Computed values

Compound, System, Functional, Remark, Ru 3d5/2 core-level binding energy relative to EF (calibrated against one experimental peak) [eV], XPS chemical shift of Ru 3d5/2 from the substrate component [eV], Initial-state component of the Ru 3d5/2 binding energy shift with respect to the substrate line [eV], "Ru 3d5/2 XPS shift due to final-state effects, measured from the substrate's own peak [eV]"
Ru(0001) surface with a 1/4 ML p(2×2) oxygen adlayer in hcp hollow sites, "surface Ru atom (bonded to 9 Ru, and to C of the adsorbate; 1.2 Å below the adsorbate-free surface's top heavy atom) beside intact adsorbed Pt(MeCp)Me3, coverage = 0.99/nm2", r2SCAN ΔSCF on r2SCAN+rVV10 geometries, "its lab check passed, but had no case like this; partly dissociated, with a bond stretched by over 18%", 279.58, -0.42, -0.38, -0.04